Task: estimate the r²SCAN result for Cd3O2(SO4) in P-1.
Answer: electron mass (at 19° from [10−1]) 0.34 m_e, electron mass (at 17° from [1−11]) 0.36 m_e and electron mass (at 10° from [110]) 0.37 m_e

Task: estimate the r²SCAN result for tetragonal Ga3Ta in I4/mmm.
Answer: permittivity at 633 nm (ε1) 22 and permittivity at 633 nm (ε2) 24

Q: What does r²SCAN give for orthorhombic silver tellurate in Fddd?
A: The electrons per atom (filled shells, O 2p) is 5.0 and the band centre from the Fermi level (filled shells, O 2p) is -3.77 eV.

Q: What does r²SCAN give for orthorhombic MnCaB4 in Pbam?
A: The quadrupole coupling size (Mn) is 31.1 MHz and the highest NQR line (Mn) is 9.24 MHz.